First-principles data

As measured, unstrained AlN (cph, P63mc) has a = 3.11, c = 4.965 Å. As measured, unstrained AlN (wurtzite, P63mc) has a density of 3.26 g/cm³ (300 K). We ran DFT (PBE) on wurtzite AlN [P63mc] (-1% biaxial strain in the (0001) plane) and found that its lattice constant a is 3.101 Å, its lattice constant c is 5.051 Å, its density is 3.236 g/cm³, its mean distance to the nearest neighbour is 1.892 Å, its shortest distance from N to its first shell of neighbours is 1.892 Å and its longest distance from N to its first shell of neighbours is 1.913 Å.

We ran DFT (PBEsol) on AsFe4Sb [No. 99] (-3.6% biaxial strain in the (110) plane) and found that its lattice constant a is 3.768 Å, its lattice constant c is 5.647 Å, its density is 8.734 g/cm³, its mean distance to the nearest neighbour is 2.411 Å, its shortest distance from Fe to its first shell of neighbours is 2.382 Å and its longest distance from Fe to its first shell of neighbours is 2.780 Å.

We ran DFT (PBE) on As3In6PSb2 [No. 156] (-2.4% biaxial strain in the (0001) plane) and found that its lattice constant a is 4.334 Å, its lattice constant c is 22.10 Å, its density is 5.488 g/cm³, its mean distance to the nearest neighbour is 2.667 Å, its shortest distance from As to its first shell of neighbours is 2.661 Å and its longest distance from As to its first shell of neighbours is 2.674 Å.

When unstrained Y3Ni13B2 (P6/mmm) is measured, a = 4.942 Å (298 K). We ran DFT (PBEsol) on Y3Ni13B2 [P6/mmm] (+1.5% biaxial strain in the (0001) plane) and found that its lattice constant a is 4.948 Å, its lattice constant c is 10.67 Å, its density is 7.717 g/cm³, its mean distance to the nearest neighbour is 2.306 Å, its shortest distance from B to its first shell of neighbours is 2.018 Å and its longest distance from B to its first shell of neighbours is 2.018 Å.